Calculated properties

compound	space group	case	functional	phonon frequency below which 50% of the heat is carried [cm-1]	phonon frequency below which 90% of the heat is carried [cm-1]
Nb2GaC MAX phase	P63/mmc	at 300 K	DFT (r2SCAN)	79	212
Bi2OSe2	Cmc21	at 300 K	r2SCAN+rVV10	26	119